Simulation summary

orthorhombic Au2CaGa4Y (Amm2) by r2SCAN → bulk elastic modulus 89 GPa
triclinic Cu3La7O16SrZn (P1) by r2SCAN → average net Bader charge per Sr atom 1.59 e, average net Bader charge per La atom 2.11 e, average net Bader charge per Cu atom 1.19 e, average net Bader charge per Zn atom 1.35 e, average net Bader charge per O atom -1.33 e
BaCa2PtO5 (Immm) by r2SCAN → bulk elastic modulus 130 GPa
rhombohedral As2BaSn2 (R-3m) by r2SCAN+rVV10 → CIELAB lightness L* 77, a* -4, CIE 1976 b* coordinate -1, CIELAB chroma 4
tetragonal PdRu2Zn9 (P4/mmm) by r2SCAN → nearest-neighbour Ru–Zn distance 2.64 angstrom, nearest-neighbour Zn–Zn distance 2.64 angstrom, nearest-neighbour Pd–Zn distance 2.66 angstrom
monoclinic SiTe2 (P21/c) by r2SCAN+rVV10 → me* (DOS) 0.73 m_0, Nc at 300 K 1.6e+19 cm^-3, energy of the next conduction band above the lowest one 0.02 eV, mh 0.58 m_0, density of states effective mass of holes 0.60 m_0, effective density of states at the valence band edge at 300 K 1.2e+19 cm^-3
hexagonal As4AtO6Rb (P6/mmm) by r2SCAN+rVV10 → ΔE(VB1–VB2) 1.34 eV
tetragonal In4ScTi2 (I4/mmm) by r2SCAN → number of electrons in occupied 3d states per Sc atom 1.8, normalized first moment of the occupied Sc 3d projected density of states about EF -1.34 eV, number of electrons in occupied 3d states per Ti atom 2.9, normalized first moment of the occupied Ti 3d projected density of states about EF -1.34 eV, number of electrons in occupied 5s states per In atom 1.1, normalized first moment of the occupied In 5s projected density of states about EF -6.12 eV